First-principles data

| Compound | Space group | Functional | Result |
|---|---|---|---|
| HfNbN | Pmn21 | DFT (PBEsol) | mean density of states in a window of roughly ±0.2 eV centred on EF 0.324 states/eV per atom; GH 131.4 GPa; Hill Young's modulus EH 330.7 GPa; direction-averaged ωp 2.473 eV; product of resistivity and electron mean free path, averaged over directions 31.09 10⁻¹⁶ Ω m²; Hill-averaged Poisson ratio 0.259 |
| WMoAl10 | P312 | DFT (PBEsol) | cell volume per atom 15.1 Å3/atom |